Computed values

formula & space group & system & theory & remark & result \\
\hline
aqueous species Cd(C6H5N3)(H2O)5²⁺ & - & octahedral, singlet, ligand bound by 1 ring N, protonated at ring N; ligand, in any protonation state: benzotriazole & B3LYP-D4/C-PCM with 12 explicit outer waters & - & mean bond length from Cd to the ligand's ring N 2.292 Å; mean bond length from Cd to water 2.367 Å; number of hydrogen bonds donated to the outer waters 11; number of hydrogen bonds accepted from the outer waters 3 \\
amorphous InGaZnO_x (In/Ga/Zn molar ratio 3/1/1) & - & Ga atom (with a share of the trapped electrons; neighbours O at 1.91, 1.93, 2.06 and 2.23 Å; nearest metal In at 2.68 Å; 1.56 Å from the defect) at an O vacancy (charge 0; the missing O was bonded to 1 In and 2 Ga; nearest metals Ga at 1.6 Å, In at 1.7 Å, Ga at 2.4 Å, Zn at 2.6 Å and In at 3.4 Å) & r2SCAN ΔSCF & not checked against measurements; a learned potential made the glass & core-level Ga 2p binding-energy shift (relative to its element's mean in the defect-free film) 0.01 eV \\
Cl substituting for Al at the metastable form of the coincidence interface of Al3Sc(111) with N-terminated wurtzite AlN(000-1) & - & solute coverage 1 atom per 1.16 nm², 4:13 coincidence cell, 13.9° rotation, AlN strained 3.2% and 3.2% & r2SCAN & this method missed its lab check; an idealized interface, with no sites tried inside the AlN; the clean interface may be only metastable; the fracture surfaces are metastable; the conductor would break within itself first & Rice-Wang change in the work of separation per solute atom (negative if embrittling) (solute on the Al3Sc fracture surface) -2.29 eV; change in the work of separation per area (solute on the Al3Sc fracture surface) -0.32 J/m² \\
4H-silicon carbide & P63mc & Fe incorporated on the C sublattice, 4H host, 1×10²⁰ cm⁻³ of uncharged defects, Fe shifted off the k-type C site, akin to an interstitial next to a vacancy, orientation-averaged & r2SCAN + T-matrix and Boltzmann transport & this method missed its lab check & reduction of the lattice thermal conductivity at 300 K 65 %; added thermal resistivity at 300 K 4.3 m K/kW \\
decomposition of surface-bound SiHN(CH3)2 to surface-bound N(CH3)2 and SiH on silicon-terminated tetragonal MoSi2(112) & - & - & optB88-vdW//rev-vdW-DF2 & the same calculation in rev-vdW-DF2 missed its lab check; the surface itself rearranges & activation barrier from the adsorbed reactant 0.06 eV \\
gas-phase dissociative electron attachment e⁻ + Hf(EtCp)(NMe2)2 → Hf(NMe2)2 + EtCp⁻ & - & - & PBE0-D3(BJ)//ωB97X-D3(BJ) & not checked against measurements & thermochemical threshold energy at 0 K 2.62 eV \\
clean molybdenum (110) surface & - & reaction MoO2(acac)2 → C10H13MoO6* + H* (by C-H scission; MoO2(acac)2 = bis(acetylacetonato)dioxomolybdenum) at a full inhibitor layer of bis(dimethylamino)dimethylsilane (bound by SiMe2(NMe2)2 → SiC6H17N2* + ½ H2; 2.0 per nm²), less one molecule per cell,, supercell area 1.54 nm², p_gas = 10 Pa & transition-state theory on optB88-vdW//r2SCAN+rVV10 & not checked against measurements; assumes that the H is carried off; with estimated vibrations & log10 of the net rate per site in s⁻¹, ignoring competing reactions (150 °C) 3.6; log10 of the net rate per site in s⁻¹, ignoring competing reactions (250 °C) 4.1; log10 of the net rate per site in s⁻¹, ignoring competing reactions (350 °C) 4.1 \\
CCCCC(ads) on NbSi2(10-12) with Si termination & - & - & optB88-vdW//rev-vdW-DF2 & the same calculation in rev-vdW-DF2 missed its lab check & formation energy (against CH4(g) and H2(g)) 7.73 eV \\
the gas-phase reaction RuH2(CO)4 → Ru(CO)4 + H2 & - & - & CCSD(T)//PBE0-D3(BJ) & not checked against measurements & reaction enthalpy at 298 K 108.9 kJ/mol \\
reaction AlH(acac)* → Al(acac)* + H* on Ir(111) & - & acac: acetylacetonate & rev-vdW-DF2 & this method missed its lab check; a stray imaginary mode, so a lower structure may lie near; no saddle was found on the path & energy of the proposed path's top above the adsorbed reactant 0.17 eV \\
H interstitial near where Al2O3 meets the (0001) face of Al0.25Ga0.75N & - & in a-Al2O3, 5.0 Å from interface 1 with the Ga face (0001) of Al0.25Ga0.75N, relaxed with 1 O bond(s) at charge +1 and 2 Al bond(s) at charge -1 & HSE06 & one site in one model & net spin moment (charge state +1) 0.00 μB; length of the H atom's shortest bond, to O (charge state +1) 0.978 Å; intrinsic atomic orbital (IAO) charge of the H atom (charge state +1) 0.37 e \\
gaseous NbF2Cl2⁺ & - & cation of: dichlorodifluoroniobium & ωB97M-V//ωB97X-D3(BJ) & - & ground-state spin multiplicity 1 \\
monoclinic ZrO2 & P21/c & Si on Zr's site next to interstitial H, charge +1, C1 symmetry, local vibrational mode: the 3rd highest of 6, mainly a stretch of O-Si & PBEsol at r2SCAN's lattice & its lab check passed, but had no case like this & harmonic wavenumber 914 cm-1 \\
low-density a-InGaZnO4 model with ρ = 5.24 g·cm⁻³ & - & O atom (bonded to 1 In, 1 Ga and 1 Zn; 3.55 Å from the defect) at interstitial H (charge -1; as a hydroxyl; nearest metals Ga at 2.5 Å, In at 2.6 Å, Zn at 2.8 Å, In at 3.0 Å and In at 3.1 Å) & r2SCAN & such values missed their lab check; a learned potential made the glass; metals trap two of the electrons, and in HSE06 such forms are almost never as stable as charge +1 & quadrupole coupling C_Q of ¹⁷O 5.96 MHz; field-gradient asymmetry η 0.17 \\
dissociation of AlBr2I into AlBrI and Br in the gas phase & - & - & ωB97M-V//ωB97X-D3(BJ) & not checked against measurements & bond dissociation energy at 0 K 4.13 eV \\
α-aluminium oxide & - & As incorporated on the Al sublattice, charge -3, spin 1/2, about C1 symmetry, nucleus: As with 2 O at 1.99 to 2.01 Å, part of the defect and with the most spin & DD-PBE0 on HSE06 geometries & this charge is never the stable one; the sign means little, as η is near 1 & quadrupole coupling eQVzz/h of ⁷⁵As -455 MHz \\
surface dissociation step RhCl(PF3)* + * → Rh(PF3)* + Cl* on Al/Rh-terminated RhAl(110) & - & - & harmonic transition-state theory on optB88-vdW//rev-vdW-DF2 & the same calculation in rev-vdW-DF2 missed its lab check on barriers; the saddle has no imaginary mode on a rigid slab & log10 of the forward rate constant in s⁻¹ (200 °C) 9.1; log10 of the forward rate constant in s⁻¹ (300 °C) 9.7; log10 of the forward rate constant in s⁻¹ (400 °C) 10.2; log10 of the backward rate constant in s⁻¹ (300 °C, per site at unit coverages) 10.9 \\
interstitial H in a heterostructure of amorphous HfO2 between TiN(001) electrodes & - & d = 1.6 Å from the electrode's outermost plane, interface 1, 8.6×10¹³ cm^-2 & HSE06 & one site in one model & number of Bader electrons that the electrode gains from the defect -0.40; Bader charge of the H atom -0.59 e \\
amorphous InGaZnO_x (In/Ga/Zn molar ratio 5/1/3) & - & O atom (bonded to 2 In and 1 Ga; 3.88 Å from the defect) at interstitial H (charge +1; as a hydroxyl; nearest metals In at 2.5 Å, In at 2.5 Å, In at 3.0 Å, In at 3.0 Å and In at 3.0 Å) & LAK on r2SCAN geometries & such values missed their lab check; a learned potential made the glass; the sign means little, as η is near 1 & quadrupole coupling C_Q of ¹⁷O -4.14 MHz \\
RhIn3 & P42/mnm & DFT-r2SCAN optimised crystal structure & PBEsol + Boltzmann transport with a constant relaxation time & the same calculation in r2SCAN missed its lab check on Hall coefficients for a constant mean free path; a component's sign depends on the scattering that is assumed & ordinary weak-field Hall coefficient at 295 K (negative if electron-like) (field along a) -3.03 ×10⁻¹⁰ m³/C; ordinary weak-field Hall coefficient at 295 K (negative if electron-like) (field along c) -19.5 ×10⁻¹⁰ m³/C; ordinary weak-field Hall coefficient at 295 K (negative if electron-like) (averaged over directions) -8.52 ×10⁻¹⁰ m³/C \\
β-silicon nitride & - & Ag interstitial defect, M_tot = 1 μ_B at q = -2, M_tot = 0 μ_B at q = -3 & r2SCAN & one charge is never the lowest (negative U); such barriers missed their lab check, and real ones can be far lower & classical capture barrier from the configuration-coordinate curves (electron capture at charge -2) 0.06 eV; Marcus capture barrier (electron capture at charge -2) 0.05 eV \\
bare TiN(100) & - & etch step *NH + HBr(g) → Br (on 1 Ti) + *NH-H (HBr splitting its H-Br bond; once the site has reacted with 1 HBr), 1.16 nm² cell & r2SCAN+rVV10 & - & length of the new N-H bond in the product 1.05 Å \\
C & Fd-3m & Ni on C's site, net spin 2 μB at charge 0 and 3 μB at charge -1 & HISS & the spin is unsure; such values missed their lab check & vertical emission energy if radiative (electron capture at charge 0) 3.00 eV; vertical photoionization energy (electron release from charge -1) 3.44 eV; vertical emission energy if radiative (hole capture at charge -1) 2.58 eV; vertical photoionization energy (hole release from charge 0) 3.02 eV \\
polar o-phase (Pca21) HfO2 (011) film with 12 layers of metal ions and vacuum on both sides & - & uncapped clean surfaces, c-axis polar & r2SCAN+rVV10 & not checked against measurements; it may have no barrier to the lower form; only metastable & polar displacement in the film's middle as a share of the bulk's (along the bulk's direction) 69 %; polar displacement of the cations relative to the anions in the film's middle (in-plane magnitude) 0.207 Å; polar displacement of the cations relative to the anions in the film's middle (toward the positive face) 0.076 Å \\